1. clean TiN(100) versus NH2/NH-terminated amorphous Si3N4 (4.3 and 4.3 nm⁻², respectively), initial uptake of tricarbonyl(trimethylenemethane)ruthenium after the inhibitor benzenethiol (100 Pa; a layer with a one-molecule gap in each cell wherever it stays), precursor pressure of 10 Pa: transition-state theory on r²SCAN+rVV10 (no better than guessing on published processes) (remark: this method missed its lab check on sticking probabilities; first steps on ideal surfaces, not a film's selectivity; one patch of a glass that a learned potential made; the limits are for a further step that takes 1 s or no time; the slab has a lower form; this approach missed its lab check on selectivity; uptake on TiN(100) is rough) lower limit of log10 of the uptake rate on TiN(100) over that on Si3N4 (150 °C) -2.6, lower limit of log10 of the uptake rate on TiN(100) over that on Si3N4 (250 °C) -2.5, lower limit of log10 of the uptake rate on TiN(100) over that on Si3N4 (350 °C) -2.9, upper limit of log10 of the uptake rate on TiN(100) over that on Si3N4 (150 °C) 1.4, upper limit of log10 of the uptake rate on TiN(100) over that on Si3N4 (250 °C) 2.6, upper limit of log10 of the uptake rate on TiN(100) over that on Si3N4 (350 °C) 1.3